DFT results

[DFT (PBEsol)] CoPdSi2 (P21) (remark: without LO-TO splitting): highest-frequency Γ mode without LO–TO splitting = 377 cm-1
[LAK] Co4AuGa5 (P4/mmm): near-Fermi-level density of states (DOS, window half-width ≈ 0.2 eV) = 0.386 states/eV per atom, spin polarization near EF = 3.29 %, highest spin magnetic moment among all atomic sites = 0.912 Bohr magnetons
[DFT-LDA] C₁₄H₁₆N₂S₆ (P-1), at 4 GPa: calculated minimum direct band gap = 1.138 eV
[r2SCAN meta-GGA] Ba₂CoCuN₂ (Pmmm): volume = 19 Å³ per atom
[vdW-DF-cx] C₅H₃I₂N (Fmm2): calculated minimum direct band gap = 3.428 eV
[DFT (PBEsol)] ordered Cd₀.₅Zn₀.₅S (P-4m2), +1.6% biaxial (110) strain at constant perpendicular cell length: mean nearest-neighbor separation = 2.429 Å, shortest Cd nearest-neighbour distance = 2.532 Å, longest Cd–neighbour distance in the first coordination sphere = 2.537 Å
[DFT (PBEsol)] TaIrCoZn (F-43m) (remark: without LO-TO splitting): highest-frequency Γ mode without LO–TO splitting = 207 cm-1
[r2SCAN meta-GGA] Sc5C (R-3m): lattice parameter along the a axis = 3.316 Å, cell length c = 40.96 Å, ρ_calc = 3.024 g/cc, mean nearest-neighbor separation = 2.778 Å, shortest C nearest-neighbour distance = 2.278 Å, longest C–neighbour distance in the first coordination sphere = 2.278 Å
[r²SCAN+D3(BJ)] NaHSe (sodium hydroselenide) (P4mm): CBM effective mass = 0.38 mₑ
[r2SCAN meta-GGA] In2Al2P3Sb (R3m): volume = 25 Å³ per atom
[DFT (PBEsol)] K₄AuCuAsP (Cm), at 2 GPa: CBM effective mass = 0.29 mₑ
[DFT (PBEsol)] RuCoCu₂Al₆ (P3m1): volume = 14 Å³ per atom
[AM05] Zr₂AgNiCu₂In₂ (P-4m2): near-Fermi-level density of states (DOS, window half-width ≈ 0.2 eV) = 0.264 states/eV per atom
[revTPSS] ReMoO₆ (P4/mmm) (remark: doubtful: it includes the strain energy of another functional's geometry): E_f = -1.6 eV atom⁻¹
[HSE06 hybrid DFT] HfCr2TiN2 (Pm), +2.25% shear strain between [100] and [010] (remark: doubtful): magnetic moment per atom = 0.3 μB per atom
[PBE0] CdGePSb (Cc), ordered P1 structure with 67% unlike-atom pairs: calculated E_gap = 1.4 eV
[HSE06 hybrid DFT] Sc₃InAl₂N₆ (Amm2), uniaxial strain ε = +2.4% along [010]: calculated minimum direct band gap = 1.890 eV, energy relative to the unstrained structure = 4.852 meV/atom, axial stress under uniaxial loading (tensile positive) = 6.024 GPa
[optB88-vdW] Cd4As3P5 (P1): calculated E_gap = 1.3 eV
[HSE06+D3(BJ)] TaNb₅C₃S₆ (Cm): volume = 15 Å³ per atom
[HSE06 hybrid DFT] Lu₂Hf₂O₇ (lutetium hafnate) (C2/m): energy at which optical absorption first reaches 10 per micrometre = 7.148 eV, power reflection coefficient at 589 nm = 8.746 %, refractive index n (λ = 589 nm) = 1.840, imaginary part of the refractive index at 589 nm = 0.000, refractive index n (λ = 193 nm) = 2.238, imaginary part of the refractive index at 193 nm = 0.028
[WC] Cs₃H₂F (Cmcm): E_f = -1.2 eV atom⁻¹
[PBEsol+DMFT] Nb₄Mo₂Co₇ (R3m): largest long-lived d-shell local moment in the paramagnetic state = 0.481 Bohr magnetons, largest instantaneous d-electron local moment = 1.796 Bohr magnetons, quasiparticle mass renormalisation = 1.373
[rev-vdW-DF2] Cd3SeTe2 (P-3m1): θD^el = 199.1 K
[HSE06 hybrid DFT] Y₂Cu₂In (P4/mbm): volume = 21 Å³ per atom